Simulation summary

PBEsol on HSE06 geometries predicts that a substitutional gold impurity at the silicon site in 4H-silicon carbide (4H polytype, charge 0, spin 3/2, on the hexagonal site of Si, about C3v symmetry, nucleus: Au with 4 C at 2.12 to 2.13 Å, part of the defect and with the most spin) (remark: transition-metal guests' couplings missed their lab check; the orbital term is left out, and may be large) has an isotropic part of the ¹⁹⁷Au hyperfine tensor of -33.1 MHz and a dipolar part T of the ¹⁹⁷Au hyperfine coupling (A∥ = a_iso + 2T) of -0.15 MHz.